| formula | symmetry | functional | Debye temperature ΘD from the average sound velocity [K] |
|---|---|---|---|
| Fe3CoNi2Zn2N2 | Fmmm | PET-OMat-S (machine-learned potential) | 476.0 |
| Mg5SSe4 | R3m | PBEsol | 256.3 |